First-principles data

## Gd1 O4 Sb1 in I41/a, tetragonal
DFT (r2SCAN) results
largest atomic moment: 6.89 μB
magnetisation: 0.00 T
lead of parallel spins over the best other order: -1 meV per magnetic atom

## Mo1 Rh1 Si1 in Pnma, orthorhombic
DFT (r2SCAN) results
volume: 13.9 Å³/atom

## Na2VBr4 in Cmmm
r²SCAN+U results
remark: the magnetic order is undecided
largest atomic moment: 2.63 μB
magnetisation: 0.18 T
lead of parallel spins over the best other order: 0.0 meV per magnetic atom

## Sb1 Sc1 Sm1 in I4/mmm, tetragonal
DFT (r2SCAN) results
remark: 4f moments left out; the magnetic order is undecided
magnetic moment: 0.49 μB/atom

## Rb2 Te3 in Pnma, orthorhombic
r²SCAN+rVV10 results
formation energy: -0.87 eV/atom

## Ba6 Co6 O17 in Cm, monoclinic
r²SCAN+U results
magnetic moment: 0.00 μB/atom

## cobalt fluoride in P42/mnm, tetragonal
r²SCAN+U fit to orders results
magnon bandwidth by the fit to orders: 8 meV
Curie-Weiss temperature by the fit to orders: -55 K
magnon speed by the fit to orders: 2.6 km/s
mean-field Néel temperature by the fit to orders: 40 K
measured: Curie-Weiss temperature = -50 K (rutile, Curie-Weiss fit above about 50 K)

## Mn3Ti3O8 in P2/c
r²SCAN+U results
largest atomic moment: 4.19 μB
magnetisation: 0.21 T
lead of parallel spins over the best other order: -34 meV per magnetic atom

## calcium manganate in Pnma, orthorhombic
DFT (PBE) results
magnetic moment: 0.00 μB/atom

## lithium manganate in Imma, orthorhombic
r²SCAN+rVV10 results
largest atomic moment: 3.21 μB
magnetisation: 0.00 T
lead of parallel spins over the best other order: -34 meV per magnetic atom

## Br1 Ga1 Mg1 Se2 in P-3m1, trigonal
r²SCAN+rVV10 results
density: 4.45 g/cm³
energy above competing phases: 11 meV/atom
cohesive energy: 3.50 eV/atom

## Li8 Pb3 Pd9 in R-3m, rhombohedral
DFT (PBE) results
formation energy: -0.35 eV/atom

## Ba4 Cd3 O4 S3 in P63mc, hexagonal
hybrid DFT (HSE06) results
theoretical band gap: 3.02 eV

## α-lead(II) fluoride in Pnma, orthorhombic
PBE0 results
magnetic moment: 0.00 μB/atom

## B2 K2 O13 S3 in C2, monoclinic
DFT (r2SCAN) results
theoretical band gap: 6.82 eV

## Ir2 Lu1 Pa1 in C2/m, monoclinic
DFT (PBEsol) results
volume: 20.2 Å³/atom

## K2 Mn4 S5 in C2/m, monoclinic
DFT (r2SCAN) results
density: 2.79 g/cm³
cohesive energy: 3.81 eV/atom

## Ag7V2O2Br9 in Immm
r²SCAN+U+rVV10 results
volume: 21.8 Å³/atom

## Ba1 Co1 F6 K1 in R-3m, rhombohedral
r²SCAN+U results
volume: 14.6 Å³/atom

## GdNiAl4 in Cmcm
DFT (r2SCAN) results
formation energy: -0.57 eV/atom

## VWCl5 in Cm
r²SCAN with spin-orbit coupling in second variation results
anisotropy constant K in r2SCAN: 1.58 MJ/m³
anisotropy energy per magnetic atom in r2SCAN: 0.846 meV
orbital moment of the most magnetic atom in r2SCAN: -0.031 μB

## chromium orthovanadate in Cc, monoclinic
HSE06+D3 results
magnetic moment: 0.50 μB/atom

## SrBeGe2S6 in I4/mcm
DFT (r2SCAN) results
magnetic moment: 0.00 μB/atom

## diiron arsenide in P4/nmm, tetragonal
DFT (r2SCAN) results
largest atomic moment: 2.94 μB
magnetisation: 0.00 T
size of the spin polarisation at Fermi level: 0.0 %
lead of parallel spins over the best other order: -5 meV per magnetic atom
measured: ordered moment = 1.28 μB (for Fe, 290 K, Fe I site)